r²SCAN with semicore states run on In-Ga-Zn oxide (amorphous, 2:1:1 metal atomic ratio), In atom (bonded to 5 O at 2.08 to 2.18 Å), quenched structure 5, no defects (remark: such values missed their lab check, which had only other elements; a learned potential made the glass) finished: ¹¹⁵In nuclear quadrupole coupling constant (C_Q) = 201 MHz
r²SCAN ΔSCF run on beta-Si3N4 in P63/m, P on Si's site next to a vacancy of Si, charge -3, atom: N with 1 P at 1.50 Å and 1 Si at 1.64 Å, 1.5 Å from the defect (remark: such values missed their lab check) finished: N 1s XPS chemical shift vs. the equivalent site in the defect-free crystal = -2.62 eV, N 1s BE shift referenced to the mean over N sites in the pristine host = -2.92 eV, initial-state term of ΔE_B(N 1s) (defective minus perfect crystal, same site) = -2.61 eV, final-state relaxation contribution to the N 1s BE shift from the perfect-lattice value at the same site = -0.01 eV
r²SCAN ΔSCF run on amorphous In-Ga-O with In:Ga = 1:1, In atom (with a share of the trapped electrons; neighbours O at 2.09, 2.13, 2.19 and 2.26 Å; nearest metal Ga at 3.01 Å; 1.82 Å from the defect) at an O vacancy (charge 0; the missing O was bonded to 3 In and 1 Ga; nearest metals Ga at 1.8 Å, In at 1.8 Å, In at 2.2 Å, In at 2.5 Å and Ga at 3.3 Å) (remark: not checked against measurements; a learned potential made the glass) finished: E_B(In 3d) − ⟨E_B(In 3d, defect-free film)⟩ = -0.34 eV
r²SCAN+rVV10 run on M-phase (P21/c) HfO2 (-101) film with 8 layers of metal ions and vacuum on both sides, after adsorption of 1 HF per 35 Å² on each of the two surfaces (remark: not checked against measurements) finished: avg. bond length of surface F (bound to 1 cation) = 1.92 Å, average net Bader charge of F with 1 cation neighbor at the surface = -0.71 e, mean bond distance from surface O to its 3 nearest-neighbor cations = 2.09 Å, mean Bader charge q_B of μ_3-O at the surface = -1.30 e, ⟨d_M–OH⟩ for surface μ_2-OH = 2.18 Å, mean net Bader charge of OH bridging 2 cations at the surface = -0.67 e
rev-vdW-DF2//r²SCAN+rVV10 run on clean Si(001)-(2×1) surface, ε_xx = ε_yy = −1.5%, neutral Ga atom on Si's site, surface cell area 2.29 nm² (remark: r2SCAN+rVV10 missed its lab check; includes a rearrangement of the surface; may include the trapping of the dopant's carrier) finished: ΔE_seg (L9 → L4, trough site between dimer rows), <0 favourable = -0.08 eV, ΔE_seg (L9 → L4, sub-dimer-row site), <0 favourable = -0.08 eV
scalar-relativistic ωB97M-V run on an isolated pair of neutral Cr and Sr atoms, lowest electronic state found, relative to the separate atoms (remark: not checked against measurements) finished: interaction potential at an internuclear distance of 1.2 Å = 49.70 eV, interaction potential at an internuclear distance of 1.3 Å = 32.56 eV, interaction potential at an internuclear distance of 1.4 Å = 21.54 eV, interaction potential at an internuclear distance of 1.5 Å = 14.46 eV, interaction potential at an internuclear distance of 1.6 Å = 9.956 eV, interaction potential at an internuclear distance of 1.8 Å = 5.242 eV
PBE0-D3(BJ)//ωB97X-D3(BJ) run on polar dissociation of an isolated Hf(O)H2 molecule to HfH2⁺ and O⁻ by electron impact (remark: not checked against measurements) finished: 0 K thermochemical threshold energy = 13.43 eV
RPBE//rev-vdW-DF2 run on CH3 adsorbed on Ru/Si-terminated CsCl-type RuSi(110) (remark: the same calculation in rev-vdW-DF2 missed its lab check on binding energies) finished: Gibbs free energy change on adsorption (harmonic) at 200 °C and 10 Pa = -0.15 eV, Gibbs free energy change on adsorption (harmonic) at 300 °C and 10 Pa = 0.07 eV, Gibbs free energy change on adsorption (harmonic) at 400 °C and 10 Pa = 0.29 eV
r²SCAN+rVV10 run on CH3F adsorbed on Ru(0001), with a full layer of H in fcc hollows, coverage 0.99 per nm², intact finished: E_def(surface) = 0.00 eV, adsorbate contribution to the deformation energy = 0.00 eV, E_int between the deformed adsorbate and surface = -0.22 eV, non-local dispersion part of the adsorption energy = -0.15 eV, ΔZPVE upon adsorption = 0.02 eV, largest harmonic wavenumber of the adsorbed species = 3113 cm^-1
DFT (PBEsol) run on orthorhombic TiIrGe in #62, r²SCAN meta-GGA geometry, axes labelled c, a, b from longest to shortest finished: ballistic-limit conductance per cross-sectional area, current crossing the (001) plane = 0.517 ×10¹⁵ S/m², ballistic-limit conductance per cross-sectional area, current crossing the (100) plane = 0.387 ×10¹⁵ S/m², ballistic-limit conductance per cross-sectional area, current crossing the (010) plane = 0.401 ×10¹⁵ S/m², ballistic-limit conductance per cross-sectional area, current crossing the (110) plane = 0.385 ×10¹⁵ S/m², ballistic-limit conductance per cross-sectional area, current crossing the (101) plane = 0.455 ×10¹⁵ S/m², ballistic-limit conductance per cross-sectional area, current crossing the (011) plane = 0.446 ×10¹⁵ S/m²
transition-state theory on HSE06-D3(BJ)//r²SCAN+rVV10 run on hydroxylated m-ZrO2(-111) slab carrying 4.5 bridging OH per nm², tetrakis(dimethylamido)zirconium adsorbed on a full inhibitor layer of acetic acid (bound by AcOH + OH* → C2H3O2* + H2O; 4.5 per nm²), less one molecule per cell,, 1.33 nm² surface unit cell (remark: not checked against measurements; with estimated vibrations) finished: Arrhenius activation energy E_a,des for desorption of the intact molecule, T = 250 °C = 1.09 eV, log10(k_des/s⁻¹) for molecular desorption at 150 °C = 9.3, log10(k_des/s⁻¹) for molecular desorption at 250 °C = 11.8
HSE06 (relaxed in HSE06) run on interstitial O in a-InGaZnO4 at a reduced density of 5.53 g/cm³, peroxide dumbbell when relaxed at charge 0, O–In bonds of 2.29/2.29 Å at one end and 2.12/2.22/2.31 Å at the other (remark: a learned potential made the glass; not checked against measurements, and a related check on crystals missed; the RPA puts such levels lower in energy; one site in one model) finished: trap depth E_c − E_t (−2/0) = 1.24 eV
r²SCAN ΔSCF run on In-Ga-Zn oxide (amorphous, 10:1:1 metal atomic ratio), O atom (neighbours Ga at 1.88 Å (which has 4 O), In at 2.14 Å (5 O), In at 2.19 Å (6 O), In at 2.28 Å (5 O); 2.76 Å from the defect) at interstitial H (charge -1; as H on metal; nearest metals In at 1.8 Å, In at 2.1 Å, In at 2.9 Å, In at 2.9 Å and In at 3.2 Å) (remark: not checked against measurements; a learned potential made the glass; usually not the lowest form at this charge; without the cell's charged background, about 0.2 eV higher per unit of positive charge) finished: E_B(O 1s) − ⟨E_B(O 1s, defect-free film)⟩ = 0.77 eV
optB88-vdW//rev-vdW-DF2 run on elementary step TaI* + H* → Ta* + HI* on Al3Ta(110) with Al termination (remark: the same calculation in rev-vdW-DF2 missed its lab check; a lower minimum lies just before the saddle) finished: reaction barrier referenced to the separately adsorbed reactants = 2.11 eV
r2SCAN meta-GGA run on normal O site near the interface of an amorphous Al2O3 film on amorphous InGaZnO4, 1.4 Å into the amorphous Al2O3 from interface 2, total charge +1, reaction: among the atoms of O-H, a step that breaks In-O, In-O, In-O, Zn-O, O-Al, O-H, Al-O and Al-O and forms In-O, In-O, In-O, O-Al, O-Al and O-H (remark: one path at one site in one model; may include a change elsewhere in the stack; an end point may not be fully relaxed; the products have a lower arrangement; not checked against measurements) finished: reaction energy = 0.84 eV
rev-vdW-DF2 run on the reaction H2O* + I* → HI* + OH* on Al/Ni-terminated NiAl(110) (remark: this method missed its lab check) finished: reaction barrier referenced to the separately adsorbed reactants = 1.19 eV